We ran HSE06 on r²SCAN geometries on a Zn atom (bonded to 4 O; 2.96 Å from the defect) at an O vacancy holding one H (charge -1; as H on metal; the missing O was bonded to 2 In and 1 Ga; nearest metals Ga at 1.7 Å, In at 2.6 Å, Ga at 3.2 Å, Zn at 3.3 Å and In at 3.5 Å) in a-InGaZnO4 (low density, 4.75 g/cc) (remark: such values missed their lab check; a learned potential made the glass; it may ionize in a larger cell; metals trap two of the electrons, and in HSE06 such forms are almost never as stable as charge +1) and found that its zinc-67 quadrupolar coupling C_Q is 15.9 MHz.